[r²SCAN+rVV10 with HSE06 band edges] C11H10Cu2I2N2S (space group P-1), vacant H site (Va_H), 2i Wyckoff site with reduced coordinates (0.02, 0.3, 0.03) (remark: further charges may be stable): (0/−) level relative to the valence band maximum = 1.30 eV, (0/−) level's depth below the conduction band minimum = 1.47 eV
[r²SCAN+rVV10 with HSE06 band edges] InAl2Sb3 (space group Cc), Sn on In's site, in the growth that favours it most: ΔH_f (E_F = E_VBM + E_g/2) = 0.49 eV
[r²SCAN+rVV10] GeAsP (space group C2): atomic volume = 25.4 A^3/atom
[r²SCAN+rVV10 with HSE06 band edges] ZnMgSe2 (space group Cm), Se on the Zn site (Se_Zn), site 2a: 0.75 0 0.25 (remark: further charges may be stable): photoluminescence linewidth at 300 K for recombination of a valence-band hole with the defect in charge state -2 = 0.36 eV
[r²SCAN with HSE06 band edges] zinc-blende GaAs, F-on-As substitution (F_As): emission linewidth at 300 K for electron capture by the +2 charge state = 0.31 eV
[DFT-HSE06] Y6WO12 (space group R-3), C on O's site, site 18f at 0.04 0.18 0.89 (remark: further charges may be stable): (4+/3+) level relative to the valence band maximum = 2.77 eV, (4+/3+) level's depth below the conduction band minimum = 1.76 eV, (3+/2−) level relative to the valence band maximum = 2.84 eV, (3+/2−) level's depth below the conduction band minimum = 1.70 eV
[DFT-HSE06] 4H-SiC, O-on-C substitution adjacent to a H interstitial defect (O_C–H_i): binding energy of the complex (O_C²⁺ + H_i⁺ ⇌ (O_C–H_i)³⁺, isolated defects minus complex) = -0.83 eV, binding energy of the complex (O_C²⁺ + H_i⁻ ⇌ (O_C–H_i)⁺, isolated defects minus complex) = 1.96 eV, binding energy of the complex (O_C⁰ + H_i⁻ ⇌ (O_C–H_i)⁻, isolated defects minus complex) = 0.55 eV
[DFT-r2SCAN] Rh2MnZr (space group P4/mmm), (111)-oriented surface, Rh2MnZr termination above Rh2MnZr: mean of the two principal surface stresses (tension positive) = 2.1 N/m
[DFT-r2SCAN] Zn4OS3 (space group P-43m), neutral vacant S site (Va_S), S-rich chemical potentials: unrelaxed defect formation energy = 4.19 eV, net moment change = 0.0 μB
[DFT-r2SCAN] Ca3Ge0.381Sn0.619O (space group Pm-3m), disordered solid solution: mixing energy = 2.7 meV per atom, alloy interaction parameter = 0.058 eV per shared site, D_calc = 3.62 g/cm^3, deviation from Vegard's law, (V − V_Vegard)/V_Vegard = 0.0 %
[DFT-r2SCAN] HoCd2 (space group P6/mmm), (0001) surface, ending in 2 Cd over Ho: work function = 4.19 eV
[DFT-HSE06] RuIn3 (space group P42/mnm), (001) surface, ending in In over In, from the bulk band edges: conduction band minimum below the vacuum level = 3.35 eV
[r²SCAN+rVV10 with HSE06 band edges] CdHg2Te3 (space group Cc), vacant Hg site (Va_Hg), Wyckoff site 4a, (x, y, z) = (0, 0.08, 0), atomic chemical potentials minimizing the defect formation energy (remark: further charges may be stable): formation energy (charge +2, Fermi level at VBM) = 1.76 eV, formation energy (charge 0, Fermi level at VBM) = 1.37 eV, formation energy (charge -2, Fermi level at VBM) = 1.61 eV
[DFT-r2SCAN] Pr2O2Te (space group I4/mmm), (103) surface, ending in O over Pr2Te: outward displacement of the outermost O atoms relative to the slab centre = -0.04 Å
[DFT-r2SCAN] Ni3Gd (space group R-3m), (0001)-oriented surface, a half-occupied layer of Ni termination above Gd: mean of the two principal surface stresses (tension positive) = 3.4 N/m
[DFT-r2SCAN] PtLa (space group Cmcm), (010)-oriented surface, Pt termination above La: mean of the two principal surface stresses (tension positive) = 1.2 N/m
[DFT-r2SCAN] NiYGe3 (space group Cmmm), neutral vacant Y site (Va_Y), Y-rich chemical potentials: E_form = 3.85 eV
[DFT-r2SCAN] CrB2 (space group P6_3/mmc), (10-12)-oriented surface, Cr termination above B: surface energy γ = 2.67 J/m2
[DFT-HSE06] corundum Al2O3, Zn–vacancy pair moving on the Al sublattice, q=-4 (remark: The guest and the vacancy have formal charges of one sign, so they may repel, and be kept together only by the definition; this method missed its lab check): migration energy E_m parallel to [1 2 -1] = 2.38 eV
[r²SCAN with HSE06 band edges] layered perovskite Ti2Ca3O7, Li-on-Ca substitution (Li_Ca), 8b (0.19 0.24 0.08), allowed μ_i giving the lowest defect E_form: ΔH_f (E_F = E_VBM + E_g/2) = 0.85 eV
[r²SCAN+rVV10] stannite-type CdCu2SiTe4, (101)-oriented surface, a half-occupied layer of Cd termination above Te: mean of the two principal surface stresses (tension positive) = -0.2 N/m
[PBE0] β-Ga2O3 (space group C2/m), Ge on Ga's site next to Mg on Ga's site: (+/0) level relative to the valence band maximum = 0.85 eV
[r²SCAN with HSE06 band edges] Ga7AlO12 (space group P-1), interstitial O (remark: further charges may be stable): photoluminescence linewidth at 300 K for recombination of a valence-band hole with the defect in charge state -2 = 0.72 eV
[DFT-r2SCAN] Ni13Y3B2 (space group P6/mmm), neutral vacant Ni site (Va_Ni), 4h site at (1/3, 2/3, 0.32), Ni-rich conditions: unrelaxed defect formation energy = 1.28 eV, net moment change = 0.4 μB